DFT results

When GaMn4V5 (space group P4/mmm) is calculated with r²SCAN, the magnetic moment per atom is 0.0 Bohr magnetons per atom.
We ran r²SCAN on IrRuFeV (space group Pmmm) and found that its number of electrons in occupied 5d states per Ir atom is 8.0 and its mean energy of the filled iridium 5d states measured from the Fermi level is -3.63 eV.
We ran r²SCAN on BiBaTeO6 (space group P312) and found that its N(EF) is 0.20 per eV per atom.
We ran r²SCAN on In8PdY2 (space group P4/mmm) and found that its unscreened intraband plasma energy is 5.06 eV, its minimum unscreened ħω_p over polarizations is 3.71 eV, its lowest-energy plasmon is 11.93 eV, its plasmonic FOM (−Re ε/Im ε) at 633 nm is 0.37, its percentage of solar radiation absorbed by an opaque slab is 31 % and its T_lum (film thickness 10 nm) is 16 %.